When Mo1 S2 (P6$_{3}$/mmc) (2H polytype, [10-10] uniaxial tension, all other stress components zero) is calculated with r2SCAN+rVV10, the distance between the Mo-S neighbours that the load stretches most (at 0% tensile strain) is 2.404 Å, the distance between the Mo-S neighbours that the load stretches most (at 1% tensile strain) is 2.412 Å, the distance between the Mo-S neighbours that the load stretches most (at 2.5% tensile strain) is 2.426 Å, the distance between the Mo-S neighbours that the load stretches most (at 5% tensile strain) is 2.450 Å, the distance between the Mo-S neighbours that the load stretches most (at 7.5% tensile strain) is 2.476 Å and the distance between the Mo-S neighbours that the load stretches most (at 10% tensile strain) is 2.505 Å.